Calculated properties

[r2SCAN] oxygen vacancy in amorphous indium–tungsten oxide (In:W atomic ratio 5:1), 23 electron-trapping sites sampled, Fermi level at the CBM (remark: a learned potential made the glass; not checked against measurements; single trapped electrons weren't searched, and may be lower in hybrids): share of sites whose stable charge is +2 = 74 %, share of sites whose stable charge is 0 = 26 %
[r2SCAN] an O vacancy in amorphous In-Sn-Zn oxide (In:Sn:Zn = 4:1:1), 21 sampled sites that can trap electrons, Fermi level at the conduction band minimum (remark: a learned potential made the glass; not checked against measurements): share of sites whose stable charge is +2 = 100 %
[HSE06 (relaxed in HSE06)] oxygen vacancy in amorphous gallium–zinc oxide (Ga:Zn atomic ratio 1:5), 28 electron-trapping sites sampled, Fermi level at the CBM (remark: a learned potential made the glass; not checked against measurements): share of sites whose stable charge is +2 = 14 %
[HISS] oxygen vacancy (V_O) in amorphous indium tin zinc oxide with In:Sn:Zn = 1:1:1, 23 electron-trapping sites sampled, Fermi level at the CBM (remark: a learned potential made the glass; not checked against measurements): share of sites whose stable charge is +2 = 70 %, share of sites whose stable charge is 0 = 30 %